When a near-interface H_i at the GaN(0001)/Al2O3 interface (5.1 Å into the GaN from interface 2, the N face, (000-1), of GaN against Al2O3, bonded to 1 N at charge +1, bonded to 3 Ga at charge -1) is calculated with HISS (remark: one site in one model; the same calculation in HSE06 missed its lab check), the energy of the +1/-1 transition level relative to the valence-band edge of GaN is 3.32 eV.

When the H⁺ + OSFO2⁻ ion-pair channel of gas-phase FSO3H under electron impact (parent molecule: fluorosulfonic acid) is calculated with ωB97M-V//ωB97X-D3(BJ) (remark: not checked against measurements), the thermodynamic threshold energy at 0 K is 12.93 eV.

We ran hybrid DFT (HSE06) on a nitrogen-on-oxygen substitution (N_O) in α-quartz SiO2 (charge +1, spin 1, about C1 symmetry, nucleus: O with 2 Si at 1.59 to 1.63 Å, 2.57 Å from the atom with the most spin) (remark: HSE06, which gave the structure, may spread the hole too far) and found that its isotropic hyperfine interaction with the oxygen-17 nucleus is -10.5 MHz, its b(¹⁷O) in A∥ = a + 2b is -3.96 MHz, its ¹⁷O quadrupole coupling constant is -4.98 MHz, its asymmetry parameter η is 0.26, its ∫(ρ↑ − ρ↓) dV over the atom's Voronoi cell is 0.049 electrons and its spin-up minus spin-down s occupation in the atom's PAW sphere is 0.003 electrons.

When a surface Al atom (bonded to 3 O, and to O of the adsorbate; 0.3 Å above the adsorbate-free surface's top heavy atom) beside intact adsorbed acetone on bare α-Al2O3(0001) (coverage 0.73 per nm²) is calculated with r²SCAN ΔSCF on r²SCAN+rVV10 geometries, the Al 2p3/2 CLS relative to the substrate component is -0.22 eV, the initial-state part of BE(Al 2p3/2) − BE(substrate Al 2p3/2) is -0.64 eV and the ΔBE_final(Al 2p3/2) vs. substrate peak is 0.42 eV.

We ran DFT (r2SCAN) on an O atom (bonded to 1 Ga and 2 Zn; 3.65 Å from the defect) at interstitial H (charge +1; as a hydroxyl; nearest metals In at 2.5 Å, Zn at 2.6 Å, In at 2.6 Å, Zn at 2.7 Å and Ga at 2.9 Å) in amorphous InGaZnO4 of low density (5.53 g/cm³) (remark: such values missed their lab check; a learned potential made the glass; includes a lasting rearrangement of the glass; the sign means little, as η is near 1) and found that its ¹⁷O QCC (C_Q) is -5.00 MHz and its electric field gradient asymmetry parameter is 0.95.

When the reaction SiH4 → SiH3* + H* (dissociative adsorption) on adsorbate-free Mo(110) (1.12 nm² cell) is calculated with RPBE//r²SCAN+rVV10 (remark: not checked against measurements), the adsorption energy before reaction, E(adsorbed) − E(separated) is -1.81 eV, the E_rxn (product vs. separated reactants) is -2.14 eV and the energy of reaction from isolated reactants to product, at the best site identified is -2.21 eV.

We ran ωB97M(2)//PBE0-D3(BJ) on the gas-phase reaction SiI3OCH(CH3)2 → CH3CHCH2 + SiI3OH (remark: the same calculation in ωB97M-V missed its lab check on main-group barriers) and found that its enthalpy barrier at 298 K for one step is 218.6 kJ/mol.

When the reaction Hf(NMe2)4 → C8H23HfN4* + H* (by C-H scission; Hf(NMe2)4 = tetrakis(dimethylamido)hafnium) at a full inhibitor layer of 1-octanethiol (bound by OctSH → C8H17S* + ½ H2; 6.1 per nm²) on bare Cu(111) (1.48 nm² cell) is calculated with rev-vdW-DF2//r²SCAN+rVV10 (remark: not checked against measurements; a structure isn't fully relaxed; a surface atom is drawn up, over an unknown barrier; from a constrained structure, not a true saddle; its electronic state is in doubt), the transition-state energy referenced to the reactants at infinite separation is 3.97 eV and the activation barrier from the adsorbed state is 4.42 eV.

When a shorted metal-ferroelectric-metal structure of Pca2_1 ZrO2(001) with W(110) as top and bottom electrodes (4 cation planes thick, bcc W strained to fit the film, abrupt single-domain model, polarization counted from cubic fluorite, planes counted from the interface that the polarization points away from) is calculated with r²SCAN+rVV10 (remark: not checked against measurements), the DOS at the Fermi level in cation layer 1 is 0.087 per eV per cation, the DOS at the Fermi level in cation layer 2 is 0.0060 per eV per cation, the DOS at the Fermi level in cation layer 3 is 0.0083 per eV per cation and the DOS at the Fermi level in cation layer 4 is 0.19 per eV per cation.

When an O atom (bonded to 1 In and 2 Ga; 2.74 Å from the defect) at interstitial H (charge -1; as a hydroxyl; nearest metals Ga at 2.4 Å, Zn at 2.5 Å, Zn at 2.5 Å, In at 2.6 Å and Ga at 2.8 Å) in In-Ga-Zn oxide (amorphous, 1:2:1 metal atomic ratio) is calculated with DFT (r2SCAN) (remark: not checked against measurements; a learned potential made the glass; metals trap two of the electrons, and in HSE06 such forms are almost never as stable as charge +1; without the cell's charged background, about 0.2 eV higher per unit of positive charge; with the core hole its sign may differ), the initial-state O 1s core-level binding energy shift relative to the O average in the defect-free film is -0.01 eV and the O 1s binding energy shift in the initial-state approximation, relative to the same atom without the defect is 0.13 eV.

When the gas-phase dissociation AlMeBr2 → AlMeBr + Br is calculated with PBE0-D3(BJ)//ωB97X-D3(BJ) (remark: not checked against measurements), the bond cleavage energy at 0 K is 4.27 eV.

When PtCd (P4/mmm) is calculated with RPBE + Boltzmann transport with electron-phonon scattering (remark: the same calculation in r2SCAN missed its lab check), the electron-phonon resistivity at 295 K along [100] is 5.56 μΩ-cm, the ρph along the c axis at 295 K is 3.21 μΩ-cm, the phonon-limited ρ (295 K, from direction-averaged σ) is 4.47 μΩ-cm and the EMFP at 295 K (ρλ product / phonon-limited resistivity) is 26.0 nm.

When an H atom (neighbours Zn at 1.85 Å (which has 4 O); nearest O at 2.18 and 2.38 Å) with the most spin in its sphere at interstitial H (charge 0; as H on metal; nearest metals Zn at 1.9 Å, Zn at 2.8 Å, Zn at 3.0 Å, In at 3.0 Å and In at 3.1 Å) in amorphous indium zinc oxide with an atomic In:Zn ratio of 5:1 is calculated with LAK on r²SCAN geometries (remark: a learned potential made the glass; this form is never the stable one in HSE06), the s-like net spin within the atom's PAW radius is 0.292 electrons.

When CO(ads) on TiSi2(021) (C49 structure, Si termination, a < c < b) is calculated with rev-vdW-DF2 (remark: this method missed its lab check on binding energies), the ΔG of adsorption at 200 °C and a pressure of 10 Pa, harmonic adsorbate model is 0.03 eV, the ΔG of adsorption at 300 °C and a pressure of 10 Pa, harmonic adsorbate model is 0.25 eV and the ΔG of adsorption at 400 °C and a pressure of 10 Pa, harmonic adsorbate model is 0.48 eV.

We ran RPBE on the Al adatom on Al/Cu-terminated C2/m CuAl(20-1) (top atoms shifted to the lowest form found in the cut's own cell, cell with β = 125°) (remark: not checked against measurements; this form of the face wouldn't be stable in equilibrium) and found that its E_f,eff (300 °C, stoichiometric bulk reference) is 0.21 eV.

We ran rev-vdW-DF2 on adsorbed SiCl3CH3 on the silicon-terminated (210) surface of TiSi (indexed with b < c < a) (remark: this method missed its lab check on binding energies) and found that its ΔG of adsorption at 200 °C and a pressure of 10 Pa, harmonic adsorbate model is 0.60 eV, its ΔG of adsorption at 300 °C and a pressure of 10 Pa, harmonic adsorbate model is 0.84 eV and its ΔG of adsorption at 400 °C and a pressure of 10 Pa, harmonic adsorbate model is 1.08 eV.

When the reaction Ru(acac)3* → Ru(acac)2* + acac* on Ru(0001) precovered with 0.6 acac per nm² (1.59 nm² cell, acac: acetylacetonate) is calculated with harmonic transition-state theory on RPBE//rev-vdW-DF2 (remark: the barrier may be too high, as the path starts above the reactants' lowest state; DFT didn't follow the whole path; may be too fast, as any rise to the separated fragments isn't counted; the reactant is unbound in this method, so this means little), the log10 of the rate constant of the forward reaction in s⁻¹ at 200 °C is 8.4, the log10 of the rate constant of the forward reaction in s⁻¹ at 300 °C is 9.1 and the log10 of the rate constant of the forward reaction in s⁻¹ at 400 °C is 9.7.

When the gas-phase reaction [Ag(NMe2)]2 → 2 Ag(NMe2) is calculated with PBE0-D3(BJ) (remark: not checked against measurements), the enthalpy of dissociation at 298 K is 183.8 kJ/mol and the ΔS(298 K, 1 bar) for the reaction is 188 J/(mol K).

When a free-standing (001) film of 8 cation layers cut from polar orthorhombic (Pca21) HfO2 (polar axis c, with 2 H2O taken up on each face and 1 × (H⁺ taken off on the positive face and H⁺ added on the negative face) per 26 Å² cell) is calculated with r²SCAN on r²SCAN+rVV10 geometries (remark: not checked against measurements), the surface energy (mean of both faces, relative to the crystal and free H2O at 0 K) is -0.22 J/m^2, the E − E_ref (ref.: bulk monoclinic P21/c with isolated H2O at 0 K) is 16.4 meV per cation and the relative energy of the parent bulk polymorph, referenced to bulk monoclinic P21/c is 61.7 meV per cation.

When a freestanding (001) thin film (t = 1.17 nm) of tetragonal MoSi2 (I4/mmm, no. 139) (9 atomic layers, both faces Si-terminated and cut 1.29 Å above the next Mo layer, with 9.7 F atoms/nm² adsorbed in an ordered layer on the top face, 300 K, current along [110]) is calculated with RPBE on rescaled r²SCAN geometries (remark: not checked against measurements), the Sharvin conductance per unit width with EF shifted by -0.2 eV is 5.69 G₀/nm, the Sharvin conductance per unit width with EF shifted by -0.1 eV is 5.22 G₀/nm, the Sharvin conductance per unit width with EF shifted by +0.1 eV is 5.97 G₀/nm and the Sharvin conductance per unit width with EF shifted by +0.2 eV is 6.12 G₀/nm.

When an O atom (bonded to 3 Ga; 2.59 Å from the defect) at an O vacancy (charge 0; the missing O was bonded to 2 Ga; nearest metals Ga at 1.3 Å, Ga at 1.6 Å, Ga at 3.0 Å, Ga at 3.5 Å and Ga at 3.7 Å) in amorphous Ga2O3 is calculated with HSE06 on r²SCAN geometries (remark: such values missed their lab check; a learned potential made the glass; includes a lasting rearrangement of the glass), the ¹⁷O QCC (C_Q) is 3.58 MHz.

When interfacial Co at coincident Ru(0001)/TaN(0001) (WC type, N-terminated) (one solute atom per 1.01 nm², matched at 16:13 surface cells, rotated by 13.9°, TaN strained by 2.2% and 2.2%) is calculated with DFT (PBEsol) (remark: the same calculation in r2SCAN missed its lab check; an idealized interface, with no sites tried inside the TaN; the fracture surfaces are metastable), the Rice-Wang embrittlement energy per solute atom, signed negative for embrittlers and positive for cohesion enhancers, solute ending up on the TaN fracture surface is 0.04 eV.

When the aqueous conversion of [Co(C3H6NO3)(H2O)4]⁺ (octahedral, quartet, ligand bound by 1 amine N and 1 carboxyl O, protonated at alcohol O) to [Co(C3H6NO3)(H2O)3]⁺ (octahedral, quartet, ligand bound by 1 alcohol OH, 1 amine N and 1 carboxyl O, protonated at coordinated alcohol O) (balanced by liquid water; ligand, in any protonation state: L-serinate) is calculated with PBE0-D3(BJ)/SMD//B3LYP-D4 with no outer waters (remark: not checked against measurements), the ΔG°(25 °C) is -0.3 kJ/mol.

We ran PBEsol (partly with r²SCAN force constants) + T-matrix and Boltzmann transport on a carbon-on-indium substitution (C_In) in zinc-blende InP (F-43m, no. 216) (neutral, 1 unpaired electron, C relaxed off the site, 1e20 defects/cm³, 300 K, relaxation-time approximation) (remark: the same calculation in r2SCAN missed its lab check; leaves out scattering by the defect's spin or reorientation) and found that its phonon frequency at 50% cumulative lattice thermal conductivity is 0.92 THz and its MFP at the 50% point of the phonon thermal conductivity accumulation function is 460 nm.